DFT results

Task: estimate the LDA+U+SOC result for Zn substituting for Zr in rock-salt ZrC (Fm-3m) (1 in 16).
Answer: density of states within about 0.4 eV of the Fermi energy 0.254 states/eV per atom

Q: What does HSEsol give for In5Sr(10-10) surface (P6/mmm) (13.4 Å film)?
A: The workfunction is 4.07 eV.

Q: What does HSE06@PBE give for SSeTeZn3(100) surface (Imm2) (8.1 Å film)?
A: The electron affinity χ is 3.43 eV.

Q: What does PET-OMat-S+D3(BJ) (machine-learned potential) give for Au replacing Cu in CuC4NH3I (P-1) (1 in 4)?
A: The substitutional energy is 0.67 eV.

Q: What does rVV10 give for BaLaNO(100) surface (Pca2_1) (11.1 Å film)?
A: The electron affinity χ is 1.75 eV.

Q: What does HSE06 give for the neutral Mg self-interstitial in CMg2NZr4 (P-3m1) (32-atom cell, from the pure elements) (remark: doubtful: it includes the strain energy of another functional's geometry)?
A: The ΔEf is 1.28 eV.

Q: What does r²SCAN give for the (100) surface of GaSb (I-4m2) (8.2 Å film)?
A: The density of states within about 0.2 eV of the Fermi energy is 0.377 states/eV per atom.

Q: What does PET-OMat-S (machine-learned potential) give for Cu replacing Pt (site 3 of 5) in Pd3Pt12Ru (P4/mmm) (1 in 24)?
A: The substitutional energy is -0.26 eV.

Task: estimate the OFR2 result for Mo3V2 (R-3m).
Answer: density of states within about 0.2 eV of the Fermi energy 0.615 states/eV per atom

Task: estimate the HSE06 result for Ca2Pd6Sb (C2/m).
Answer: density of states within about 0.2 eV of the Fermi energy 0.376 states/eV per atom

Q: What does HSE06 give for the (110) surface of Pt2Ni8Ga (C2/m) (10.4 Å film)?
A: The computed bandgap is 0.00 eV.

Task: estimate the HSE06 result for Cs2H6Si (Fm-3m).
Answer: heat of formation -0.23 eV atom⁻¹

Q: What does HSE06 give for a neutral Pd vacancy (9-fold site) in SrPd2Bi2 (P-1) (30-atom cell, from the pure elements) (remark: doubtful: it includes the strain energy of another functional's geometry)?
A: The ΔEf is 1.26 eV.

Task: estimate the HISS+SOC result for BiCaIO2(100) surface (I4mm) (9.9 Å film).
Answer: computed lowest direct bandgap 1.192 eV

Task: estimate the HSE06 result for Li3Ba2NbN4 (C2/c).
Answer: heat of formation -0.91 eV atom⁻¹

Q: What does TM give for AlIn2MgSr (I-4m2)?
A: The density of states within about 0.4 eV of the Fermi energy is 0.286 states/eV per atom.

Task: estimate the PBEsol result for CdMgSe3Zn (Imm2).
Answer: heat of formation -0.80 eV atom⁻¹

Task: estimate the HSE06 result for PdPt3Ge2 (Pmc21).
Answer: computed bandgap 0.00 eV

Q: What does PBEsol give for a (10-10)-oriented film of Cu2RhSc3 (about 8 Å thick ({211} on the underlying cubic axes), with Ag for the outermost Cu)?
A: The workfunction is 3.53 eV.

Task: estimate the r²SCAN result for F substituting for N (site 4 of 4) in TaNb6C3N4 (Cm) (1 in 12).
Answer: lattice constant a 7.736 Å, lattice parameter b 3.002 Å, lattice parameter c 13.51 Å, average of the 6 shortest interatomic distances from the doping site 2.344 Å and change in average atomic volume 0.612 %

Q: What does SevenNet-l3i5 (machine-learned potential) give for Bi3La(100) surface (I4/mmm) (11.8 Å film)?
A: The γ_surf is 0.52 J m-2.

Q: What does HSE06 give for Li4S5SeSi2 (Cm) (remark: doubtful: it includes the strain energy of another functional's geometry)?
A: The ΔE_mix vs. Cmc21 Li2SiS3 and Cmc21 Li2SiSe3 is 0.701 meV atom⁻¹.

Q: What does r²SCAN give for L10 HgPt(110) surface (12.6 Å film) (remark: doubtful)?
A: The density of states within about 0.2 eV of the Fermi energy is 0.337 states/eV per atom.

Task: estimate the PBEsol result for the (100) surface of BaMgPtGe2 (I-4m2) (4.4 Å film).
Answer: γ_surf 0.77 J m-2